formula; space group; system; functional; surface energy [J/m²]
(001) TaNiB2 surface; Pnma; B termination above Ta; r²SCAN; 2.95